{"formula": "Co2 Si4 Zr3", "sg": "C2/m", "xc": "DFT-r2SCAN", "field gradient Vzz (Co) [×10²¹ V/m²]": 5.16, "field gradient's asymmetry (Co)": 0.77, "quadrupole coupling size (Co) [MHz]": 52.4, "highest NQR line (Co) [MHz]": 10.5}